{"compound": "Au2PtIn", "space_group": "P4/mmm", "method": "r2SCAN", "field gradient Vzz (Au) [×10²¹ V/m²]": -13.1, "field gradient's asymmetry (Au)": 0.79, "quadrupole coupling size (Au) [MHz]": 173, "highest NQR line (Au) [MHz]": 94.9, "field gradient Vzz (Pt) [×10²¹ V/m²]": -7.61, "field gradient's asymmetry (Pt)": 0.00}
{"compound": "monoclinic Sc8MgIr2", "space_group": "C2/m, No. 12", "method": "r2SCAN", "field gradient Vzz (Ir) [×10²¹ V/m²]": -31.2, "field gradient's asymmetry (Ir)": 0.07}
{"compound": "triclinic CoIrCl6", "space_group": "P1, No. 1", "method": "r2SCAN+U+rVV10", "field gradient Vzz (Ir) [×10²¹ V/m²]": 4.66, "field gradient's asymmetry (Ir)": 0.68}
{"compound": "tetragonal CaRhAuGa2", "space_group": "P4/nmm, No. 129", "method": "r2SCAN", "field gradient Vzz (Au) [×10²¹ V/m²]": 14.0, "field gradient's asymmetry (Au)": 0.00, "quadrupole coupling size (Au) [MHz]": 185, "highest NQR line (Au) [MHz]": 92.6}
{"compound": "monoclinic SrLaAuS3", "space_group": "P2_1/m, No. 11", "method": "r2SCAN+rVV10", "field gradient Vzz (Au) [×10²¹ V/m²]": 27.9, "field gradient's asymmetry (Au)": 0.17, "quadrupole coupling size (Au) [MHz]": 369, "highest NQR line (Au) [MHz]": 185}
{"compound": "monoclinic Ti6Ir2In", "space_group": "C2/m, No. 12", "method": "r2SCAN", "field gradient Vzz (Ir) [×10²¹ V/m²]": 11.3, "field gradient's asymmetry (Ir)": 0.55, "quadrupole coupling size (Ir) [MHz]": 223, "highest NQR line (Ir) [MHz]": 117}
{"compound": "tetragonal Ti2Co2Ir2ZnIn", "space_group": "P-4m2, No. 115", "method": "r2SCAN", "field gradient Vzz (Ir) [×10²¹ V/m²]": -0.82, "field gradient's asymmetry (Ir)": 0.82}
{"compound": "orthorhombic TlAuUS3", "space_group": "Cmcm, No. 63", "method": "r2SCAN+rVV10", "field gradient Vzz (Au) [×10²¹ V/m²]": -37.2, "field gradient's asymmetry (Au)": 0.25, "quadrupole coupling size (Au) [MHz]": 492, "highest NQR line (Au) [MHz]": 249}
{"compound": "triclinic BaIrGa3", "space_group": "P-1, No. 2", "method": "r2SCAN", "field gradient Vzz (Ba) [×10²¹ V/m²]": -7.93, "field gradient Vzz (Ir) [×10²¹ V/m²]": 16.2, "field gradient's asymmetry (Ir)": 0.29}
{"compound": "trigonal CeHgI6", "space_group": "P-31m, No. 162", "method": "r2SCAN+rVV10", "field gradient Vzz (Hg) [×10²¹ V/m²]": -2.84, "field gradient's asymmetry (Hg)": 0.00, "quadrupole coupling size (Hg) [MHz]": 26.6, "highest NQR line (Hg) [MHz]": 13.3}
{"compound": "monoclinic Zr2Pd4Pt", "space_group": "C2/m, No. 12", "method": "r2SCAN", "field gradient Vzz (Pt) [×10²¹ V/m²]": -35.3, "field gradient's asymmetry (Pt)": 0.12}
{"compound": "AgAuSn4", "space_group": "P2/m", "method": "r2SCAN", "field gradient Vzz (Au) [×10²¹ V/m²]": -2.26, "field gradient's asymmetry (Au)": 0.78, "quadrupole coupling size (Au) [MHz]": 29.9, "highest NQR line (Au) [MHz]": 16.4}
{"compound": "tetragonal Ir2PtB2", "space_group": "I4/mmm, No. 139", "method": "r2SCAN", "field gradient Vzz (Ir) [×10²¹ V/m²]": 3.35, "field gradient's asymmetry (Ir)": 0.00, "quadrupole coupling size (Ir) [MHz]": 66.1, "highest NQR line (Ir) [MHz]": 33.0, "field gradient Vzz (Pt) [×10²¹ V/m²]": 3.23, "field gradient's asymmetry (Pt)": 0.00}
{"compound": "orthorhombic Fe3Ir", "space_group": "Pmmn, No. 59", "method": "r2SCAN", "field gradient Vzz (Ir) [×10²¹ V/m²]": 7.02, "field gradient's asymmetry (Ir)": 0.76, "quadrupole coupling size (Ir) [MHz]": 138, "highest NQR line (Ir) [MHz]": 75.5}
{"compound": "monoclinic K3BiHg2O6", "space_group": "C2/m, No. 12", "method": "r2SCAN", "field gradient Vzz (Hg) [×10²¹ V/m²]": -55.0, "field gradient's asymmetry (Hg)": 0.16}
{"compound": "orthorhombic Y3Ir2Sn3", "space_group": "Cmcm, No. 63", "method": "r2SCAN", "field gradient Vzz (Ir) [×10²¹ V/m²]": 21.1, "field gradient's asymmetry (Ir)": 0.21, "quadrupole coupling size (Ir) [MHz]": 416, "highest NQR line (Ir) [MHz]": 209}